First-principles data

Crystal & Space group & Theory & Shear elastic modulus [GPa] & Modulus of elasticity in tension [GPa] \\
\hline
Y2Ni2In & P4/mbm & r2SCAN & 39 & 101 \\
InScTe₃ & No. 160 & r2SCAN & 14 & 35 \\
Ge₃SbTe₅Tl & No. 8 & r2SCAN+rVV10 & 17 & 43 \\
C₃Hf₄Pd & No. 166 & r2SCAN & 106 & 270 \\
Ta3GaSi & Pmc21 & r2SCAN & 130 & 324 \\
Y4GaN3 & P63/mmc & r2SCAN & 84 & 206 \\
Fe6Ga & C2/m & r2SCAN & 78 & 203 \\
O₄₈RhSc₁₁W₁₂ & No. 10 & r2SCAN+U & 102 & 264 \\